{"formula": "hexagonal Hf₂N₂Po", "sg": "P6₃/mmc", "case": "compare: mixture", "xc": "BEEF-vdW against the same mixture", "reaction energy for formation from competing phases with the BEEF-vdW functional [meV/atom]": 112}
{"formula": "tetragonal BaI₄Li₂", "sg": "P4/nbm", "case": "compare: mixture", "xc": "BEEF-vdW against the same mixture", "reaction energy for formation from competing phases with the BEEF-vdW functional [meV/atom]": -9}
{"formula": "BaBe2Se3", "sg": "Cmcm", "case": "compare: mixture", "xc": "BEEF-vdW against the same mixture", "reaction energy for formation from competing phases with the BEEF-vdW functional [meV/atom]": 42}
{"formula": "orthorhombic Ge₂Pt", "sg": "Pnnm", "case": "compare: mixture", "xc": "BEEF-vdW against the same mixture", "reaction energy for formation from competing phases with the BEEF-vdW functional [meV/atom]": 19}